DFT results

- Zn4S3Se [Pm], -0.75% uniaxial strain along [001]: DFT-r2SCAN longest distance from S to its first shell of neighbours 2.352 Å, mean transverse strain 0.212 %
- Mg₃ZnS₃Se [No. 25], (001) biaxial strain, ε = -2%: DFT-PBEsol longest distance from S to its first shell of neighbours 2.447 Å, strain normal to the (001) plane 2.725 %
- NbW3S8 [Imm2], -1% biaxial strain in the (010) plane: r2SCAN+D3(BJ) longest distance from S to its first shell of neighbours 2.446 Å, strain normal to the (010) plane 0.328 %
- Al2S3 [Cc], -3% biaxial strain in the (001) plane: DFT-PBEsol longest distance from S to its first shell of neighbours 2.317 Å, strain normal to the (001) plane 1.131 %
- MoW3S6Se2 [Cm], +0.8% uniaxial strain along [001]: PBE+D3(BJ) longest distance from S to its first shell of neighbours 2.421 Å, mean transverse strain -0.135 %
- CdSbS₂Br [No. 12], +3% uniaxial deformation along [100]: DFT-r2SCAN longest distance from S to its first shell of neighbours 3.018 Å, mean transverse strain -0.676 %
- Rb₂GeS₃ [No. 12], (100) biaxial strain, ε = +0.5%: DFT-PBE longest distance from S to its first shell of neighbours 2.322 Å, strain normal to the (100) plane -0.231 %
- Sb2SSeI2 [Pmn21]: PBE+D3(BJ) longest distance from S to its first shell of neighbours 2.697 Å
- WMo₃S₈ [No. 44], (010) biaxial strain, ε = +0.5%: PBE+D3(BJ) longest distance from S to its first shell of neighbours 2.410 Å, strain normal to the (010) plane -0.164 %